Simulation summary

TaMo [Cmmm], (111) surface by r2SCAN meta-GGA => E$_{surf}$ 2.9 J/m2
Mg3V2O8 [Cmce] by r2SCAN+rVV10 => density 3.55 g/cc, ΔE vs. competing phases -30 meV per atom, cohesive energy 5.81 eV atom⁻¹ [measured: density = 3.473 g/cm³ (orthorhombic, calculated crystallographic density)]
potassium samarium bromide K$_3$SmBr$_6$ [R3] by r2SCAN+rVV10 => formation energy per atom -2.0 eV atom⁻¹
ecandrewsite (zinc metatitanate) by r2SCAN+U => atomic volume 10 Å³ per atom
aluminum arsenide by the study of doping limits (r2SCAN, against HSE06's band edges) => n-type doping limit (E$_{CBM}$ − E$_F$) -0.57 eV, VBM-referenced Fermi energy at the hole-doping limit -0.33 eV, min(n-type doping limit below CBM, p-type doping limit above VBM) -0.57 eV
ZnSiAsP [I2$_1$2$_1$2$_1$] by the study of doping limits (r2SCAN, against HSE06's band edges) => n-type doping limit (E$_{CBM}$ − E$_F$) 0.16 eV, VBM-referenced Fermi energy at the hole-doping limit -0.20 eV, min(n-type doping limit below CBM, p-type doping limit above VBM) -0.20 eV
K2NaAlP2 [Ibam], (010) surface by HSE06, as a correction to r2SCAN+rVV10 => IP (HSE06) 2.19 eV, electron affinity χ of the lowest-energy surface calculated with HSE06 -0.28 eV
calcite (calcium carbonate) by HSE06 hybrid DFT => calculated direct band gap 7.33 eV